| Formula | Case | Method | Remark | Result |
|---|---|---|---|---|
| initially bare β-Si$_{3}$N$_{4}$(10$\bar{1}$0) surface after substitution of 3 Cl for each of 0.8 N atoms per nm² | reaction N(surface) + 3 HCl(g) → 3 Cl(surface) + NH3(g), 1.32 nm² surface cell | HSE06//r2SCAN+rVV10 | not checked against measurements; a rebuilt layer, which a real surface needn't reach | mean ΔE$_{rxn}$ from zero up to this coverage -7.16 eV |
| fluorinated bixbyite In$_{2}$O$_{3}$(111) slab with 3.4 F_bridge per nm² plus 2.3 adsorbed HF per nm² | reaction HF(g) → HF(surface, split or whole), 1.78 nm² surface cell | HSE06//r2SCAN+rVV10 | not checked against measurements; a rebuilt layer, which a real surface needn't reach | mean ΔE$_{rxn}$ from zero up to this coverage -1.08 eV; average ΔE of reaction over the coverage range from 1.1 per nm² to the present coverage -1.17 eV |
| MoS$_{2}$ nanosheet one layer thick, carrying 2.9 F adatoms per square nanometre | reaction 1/2 F2(g) → F(surface), 1.40 nm² surface cell | HSE06//r2SCAN+rVV10 | not checked against measurements; a rebuilt layer, which a real surface needn't reach | mean ΔE$_{rxn}$ from zero up to this coverage -0.97 eV; average ΔE of reaction over the coverage range from 1.4 per nm² to the present coverage -1.22 eV |
| initially bare wurtzite ZnO(10$\bar{1}$0) with 3.0 × 10¹⁴ O cm⁻² each replaced by 2 F | reaction O(surface) + 2 HF(g) → 2 F(surface) + H2O(g), 1.34 nm² surface cell | RPBE//r2SCAN+rVV10 | not checked against measurements | mean ΔE$_{rxn}$ from zero up to this coverage -1.38 eV; average ΔE of reaction over the coverage range from 1.5 per nm² to the present coverage -1.33 eV |
| reconstructed hydroxylated hexagonal La$_{2}$O$_{3}$(0001) with OH groups after adsorption of 5.0 HCl/nm² | reaction HCl(g) → HCl(surface, split or whole), 1.20 nm² surface cell | HSE06//r2SCAN+rVV10 | not checked against measurements; a rebuilt layer, which a real surface needn't reach | mean ΔE$_{rxn}$ from zero up to this coverage -1.75 eV; average ΔE of reaction over the coverage range from 3.3 per nm² to the present coverage -1.35 eV |
| initially bare Si0.5Ge0.5(100), with buckled dimers (p(2×2)), after adsorbing 9.8 F per nm² | reaction 1/2 F2(g) → F(surface), 1.23 nm² cell | RPA@PBEsol//r2SCAN+rVV10 | r2SCAN+rVV10 missed its lab check on metals; a rebuilt layer, which a real surface needn't reach; one random arrangement of the alloy | mean ΔE$_{rxn}$ from zero up to this coverage -4.32 eV |
| O adsorbed on clean Ru(0001), coverage 15.9 nm⁻² | reaction 1/2 O2(g) → O(surface), 0.76 nm² surface cell | r2SCAN+rVV10 | this method missed its lab check | mean ΔE$_{rxn}$ from zero up to this coverage -2.45 eV; average ΔE of reaction over the coverage range from 11.9 per nm² to the present coverage -1.73 eV |
| I adsorbed on clean Al(111), coverage 4.8 nm⁻² | reaction 1/2 I2(g) → I(surface), 0.83 nm² surface cell | r2SCAN+rVV10 | this method missed its lab check | mean ΔE$_{rxn}$ from zero up to this coverage -1.46 eV; average ΔE of reaction over the coverage range from 3.6 per nm² to the present coverage -1.42 eV |
| originally bare rutile-type TiO$_{2}$(110) slab with 1.7 O nm⁻² removed and 2 Br added in place of each | reaction O(surface) + 2 HBr(g) → 2 Br(surface) + H2O(g), 1.15 nm² surface cell | r2SCAN+rVV10 | not checked against measurements; a rebuilt layer, which a real surface needn't reach; sensitive to the slab's thickness | mean ΔE$_{rxn}$ from zero up to this coverage -1.27 eV; average ΔE of reaction over the coverage range from 0.9 per nm² to the present coverage -1.18 eV |
| surface formed by adsorbing 14.2 Br per nm² on clean NiSi(010) (Miller indices in the Pnma cell whose shortest axis is b) | reaction 1/2 Br2(g) → Br(surface), 1.13 nm² surface cell | rev-vdW-DF2//r2SCAN+rVV10 | not checked against measurements; a rebuilt layer, which a real surface needn't reach; the starting surface has a lower form | mean ΔE$_{rxn}$ from zero up to this coverage -1.27 eV; average ΔE of reaction over the coverage range from 10.6 per nm² to the present coverage -0.73 eV |
| initially bare Cu(111), after adsorbing 13.7 O per nm² | reaction O(g) → O(surface), 0.66 nm² cell | rev-vdW-DF2//r2SCAN+rVV10 | r2SCAN+rVV10 missed its lab check; a rebuilt layer, which a real surface needn't reach | mean ΔE$_{rxn}$ from zero up to this coverage -4.55 eV |
| O-adsorbed diamond(100) (θ = 7.9 O/nm², clean starting surface: 2×1, symmetric dimers) | reaction 1/2 O2(g) → O(surface), 1.01 nm² surface cell | HSE06//r2SCAN+rVV10 | r2SCAN+rVV10 missed its lab check on metals; a rebuilt layer, which a real surface needn't reach; r2SCAN+rVV10's magnetism here may be an artefact | mean ΔE$_{rxn}$ from zero up to this coverage -2.74 eV; average ΔE of reaction over the coverage range from 4.0 per nm² to the present coverage -2.64 eV |